- trigonal CoMn$_{2}$O$_{6}$ in P$\bar{3}$1m: HSE06 calculated E$_{g}$ (monolayer) 3.00 eV
- PtP2S6 in C2, As on S's site, site 4c at 0.24 0.16 0.24, in the growth that favours it most: r2SCAN+rVV10 with HSE06 band edges energy of defect formation with the Fermi level at the gap centre 1.49 eV
- rhombohedral Ca$_{8}$Sb$_{6}$Sr in R$\bar{3}$, (10$\bar{1}$0) slab, Ca8Sb6Sr-terminated, with Ca8Sb6Sr beneath: r2SCAN+rVV10 mean in-plane tensile surface stress 0.8 N/m
- cubic GaIn$_{3}$P$_{4}$ in P$\bar{4}$3m, vacancy on the P sublattice (V$_{P}$): r2SCAN with HSE06 band edges (remark: further charges may be stable) 300 K emission peak width (FWHM) for capture of a VBM hole by the -1 charge state 0.39 eV
- h-boron nitride in P6$_{3}$/mmc, B-site Sr (Sr$_{B}$), growth conditions giving the lowest defect formation energy: r2SCAN+rVV10 with HSE06 band edges formation energy E$_{f}$ of the defect with charge +1 for a Fermi level at the top of the valence band 4.41 eV, formation energy E$_{f}$ of the defect with charge 0 for a Fermi level at the top of the valence band 5.97 eV, formation energy E$_{f}$ of the defect with charge -1 for a Fermi level at the top of the valence band 8.55 eV
- Hg2SnS2Br2 in P21/c, (001) surface, ending in S over Hg, Hg (out of HgBr2) and S, from the bulk band edges: HSE06 ionisation energy 6.32 eV
- Y2CdGe2 in P4/mbm, neutral Cd vacancy, Cd-rich: r²SCAN formation enthalpy 1.19 eV
- 2H-WS2 in P63/mmc, Cl on S's site next to Ta on W's site: HSE06 (remark: shallow levels aren't counted) only thermodynamically stable charge state 0 e
- wurtzite aluminum nitride, Al-site Fe (Fe$_{Al}$): HSE06 donor level (+1/0) above E$_{v}$ 0.40 eV, donor level (+1/0) below E$_{c}$ 5.20 eV, acceptor level (0/-1) above E$_{v}$ 3.30 eV, acceptor level (0/-1) below E$_{c}$ 2.30 eV; vs lab value: AlN (P63mc): defect level above the valence band = 3 eV (polycrystal, for Fe, acceptor, (-/0) transition, photoluminescence excitation spectroscopy), defect level above the valence band = 3 eV (for Fe, acceptor, (-/0), Al site, photoluminescence excitation spectroscopy)
- tetragonal AgAlCd$_{2}$Se$_{4}$ in I$\bar{4}$2m, (1 0 1) slab, terminated by a half-occupied layer of Ag, with Se beneath: r2SCAN+rVV10 perpendicular relaxation of the outermost silver atoms away from the slab's central plane -1.14 Å
- LuNi$_{0.5}$Co$_{0.5}$O$_{3}$ in Pnma, substitutionally disordered alloy: HSE06 calculated band gap 1.21 eV
- Ga0.1Sc0.9TaO4 in P2/c, random alloy: r²SCAN mixing enthalpy 3.3 meV/atom, ΔH$_{mix}$/[x(1 − x)] 0.222 eV per shared site, calculated density 7.01 g/cc, (V − V$_{Vegard}$)/V$_{Vegard}$ 0.0 %
- orthorhombic strontium bismuth tantalate in Aea2, (1 0 0) slab, terminated by a half-occupied layer of O, with SrBi$_{2}$Ta$_{2}$O$_{3}$ beneath, from the bulk band edges: r²SCAN ionisation energy 7.17 eV
- orthorhombic Mg$_{4}$STe$_{3}$ in Pmn2$_{1}$, Mg-site Tb (Tb$_{Mg}$), on the 4b lattice site at 0.23, 0.68, 0.0: r2SCAN+rVV10 with HSE06 band edges (remark: further charges may be stable) ZPL for capture of a valence-band hole (initial charge state 0) 2.62 eV, structural relaxation energy after a defect of charge 0 captures a hole 0.28 eV, avg. phonon energy (h⁺ capture at q = 0) 27 meV, lower bound to the Huang-Rhys S factor for hole capture at a centre in charge state 0 10.5, classical hole capture barrier (q = 0) 4.87 eV, free-to-bound emission peak (radiative hole capture, initial q = 0) 2.34 eV
- Pd0.5Ir0.5F4 in Fdd2, random alloy: r²SCAN heat of formation -1.48 eV/atom
- TcSbO2F8 in P21/c, (001) surface, ending in half a plane of F over half a plane of F, O, F and TcF2, from the bulk band edges: HSE06 ionisation energy 11.41 eV
- tetragonal GaN$_{4}$PZn$_{2}$ in I$\bar{4}$, Zn-site Mn (Mn$_{Zn}$), position 2a, x/a = 0, y/b = 0, z/c = 0: r2SCAN with HSE06 band edges triple donor level (+3/+2) above E$_{v}$ 0.02 eV, triple donor level (+3/+2) below E$_{c}$ 3.86 eV
- rhombohedral niobium disulfide in R$\bar{3}$m: r2SCAN+rVV10 layer exfoliation energy 21.7 meV Å⁻², energy per atom required to isolate a layer from the bulk 71 meV/atom, exfoliation energy E$_{exf}$ referenced to a more stable stacking sequence 24.0 meV Å⁻², density of states D(E$_{F}$) of the free-standing layer 0.64 per eV per atom, work function of the layer 5.45 eV
- monoclinic samarium iodate in P2$_{1}$/c, O-site N (N$_{O}$), Wyckoff position 4e at (0.36, 0.66, 0.05): r2SCAN with HSE06 band edges no. of unpaired electrons for defect charge +3 0.00, no. of unpaired electrons for defect charge +2 1, no. of unpaired electrons for defect charge +1 0.00, no. of unpaired electrons for defect charge 0 1, no. of unpaired electrons for defect charge -1 0.00
- monoclinic CdCl$_{8}$Y$_{2}$ in C2/m: HSE06 calculated E$_{g}$ (monolayer) 5.14 eV
- tetragonal Ag$_{2}$BGaO$_{4}$ in I$\bar{4}$, vacancy on the B sublattice (V$_{B}$): HSE06 donor level (+1/0) above E$_{v}$ 0.16 eV, donor level (+1/0) below E$_{c}$ 1.91 eV, acceptor level (0/-1) above E$_{v}$ 1.25 eV, acceptor level (0/-1) below E$_{c}$ 0.83 eV, double acceptor level (-1/-2) above E$_{v}$ 1.61 eV, double acceptor level (-1/-2) below E$_{c}$ 0.46 eV
- monoclinic lanthanum calcium oxyborate in Cm, O-site F (F$_{O}$), position 2a, x/a = 0.17, y/b = 0, z/c = 0.08: r2SCAN with HSE06 band edges ZPL for capture of a valence-band hole (initial charge state 0) 5.14 eV, structural relaxation energy after a defect of charge 0 captures a hole 1.33 eV, avg. phonon energy (h⁺ capture at q = 0) 60 meV, classical hole capture barrier (q = 0) 2.73 eV, free-to-bound emission peak (radiative hole capture, initial q = 0) 3.81 eV, 300 K emission peak width (FWHM) for capture of a VBM hole by the 0 charge state 0.73 eV
- monoclinic PZT 80/20 in Cm, O-site N (N$_{O}$), position 2a, x/a = 0.4, y/b = 0, z/c = 0.42: r2SCAN with HSE06 band edges no. of unpaired electrons for defect charge +3 2, no. of unpaired electrons for defect charge +2 1, no. of unpaired electrons for defect charge +1 0.00, no. of unpaired electrons for defect charge 0 1, no. of unpaired electrons for defect charge -1 0.00
- SrLaAgSe2S in Cmcm, F on Se's site: HSE06 (remark: further charges may be stable) transition level (+1/-1) above E$_{v}$ 2.17 eV, transition level (+1/-1) below E$_{c}$ 0.14 eV
- monoclinic zirconium tetrachloride in P2/c, (1 0 0) slab, Cl-terminated, with Cl and Zr beneath, from the bulk band edges: r2SCAN+rVV10 ionisation energy 8.25 eV
- orthorhombic-I hafnium oxide in Pbca, vacancy on the O sublattice (V$_{O}$), Wyckoff position 8c at (0.0, 0.02, 0.74): HSE06 (remark: further charges may be stable) double acceptor level (-1/-2) above E$_{v}$ 5.77 eV, double acceptor level (-1/-2) below E$_{c}$ 0.20 eV
- fcc platinum, migration of the Nb$_{Pt}$–V$_{Pt}$ pair: r²SCAN (remark: The lowest form has the vacancy as far from the guest as the definition allows, so they may repel, and be kept together only by the definition) 3D migration barrier 2.20 eV, maximum saddle-point energy of jumps in which the solute moves 2.20 eV, diffusion activation energy 2.74 eV, vacancy formation energy (VFE) 0.58 eV, vacancy–solute binding energy (positive values indicate attraction) 0.04 eV
- MgP2O6 in C2/c: r²SCAN average volume per atom 11.8 Å³ per atom
- rhombohedral thorium(IV) nitride in R$\bar{3}$m: r²SCAN nearest-neighbour Th–N distance 2.31 Å
- cubic zinc selenide, H–N defect pair (H$_{i}$–N$_{Se}$): HSE06 (remark: shallow levels aren't counted) only thermodynamically stable charge state 0 e
- Sr2Sb2O2S3 in C2/m, (20-1) surface, ending in S over Sb, from the bulk band edges: HSE06 E$_{vac}$ − E$_{CBM}$ 3.07 eV
- monoclinic Cr$_{2}$GaO$_{8}$Rb in C2/m, native O interstitial (O$_{i}$): HSE06 (remark: further charges may be stable) donor level (+1/0) above E$_{v}$ 1.91 eV, donor level (+1/0) below E$_{c}$ 1.85 eV, acceptor level (0/-1) above E$_{v}$ 3.50 eV, acceptor level (0/-1) below E$_{c}$ 0.26 eV